Calculated properties

Calculations on the Li–Li complex (Li(Zn)–Li(Zn)) in InGaZnO4 in P2/m (with its cations ordered, net spin 0 μB at charge 0 and 1 μB at charge -1, in a metastable form at charge -1) with HSE (remark: one vibration describes it poorly; such barriers missed their lab check, and real ones can be far lower) yield a classical e⁻ capture barrier (CCD curve crossing, q_initial = 0) of 0.55 eV and a classical hole-capture energy barrier from the crossing of the configuration-coordinate curves, initial charge -1 of 1.04 eV.
With HSE, we obtain for C on Si's site next to Ti on Si's site in beta-Si3N4 in P63/m (net spin 1 μB at charge -1 and 0 μB at charge -2, in a metastable form at charge -1) (remark: the spin is unsure; a lower electronic state was found; from an extrapolated curve; such barriers missed their lab check, and real ones can be far lower) a classical hole-capture energy barrier from the crossing of the configuration-coordinate curves, initial charge -2 of 1.30 eV.
Calculations on a S-on-O substitution in HfZrO4 in Pc (on the O site with 2 Hf + 2 Zr neighbours at a mean 2.19 Å, net spin 1 μB at charge +5 and 0 μB at charge +4, in a metastable form at charge +4) with r²SCAN (remark: it has rearranged away from the named sites; one charge is never the lowest (negative U); an unsure charge correction; one vibration describes it poorly; a lower structure may be missing; the host also self-traps holes; from an extrapolated curve; such barriers missed their lab check, and real ones can be far lower) yield a classical hole-capture energy barrier from the crossing of the configuration-coordinate curves, initial charge +4 of 0.40 eV and a Marcus activation energy for hole capture by the defect in charge state +4 of 0.28 eV.
With HISS, we obtain for Ca on Ga's site next to Cd on Ga's site in wurtzite GaN in P63mc (net spin 1 μB at charge -1 and 0 μB at charge -2, in a metastable form at charge -2) (remark: the pair isn't bound at some charges; from an extrapolated curve; such barriers missed their lab check, and real ones can be far lower) a classical hole-capture energy barrier from the crossing of the configuration-coordinate curves, initial charge -2 of 0.66 eV.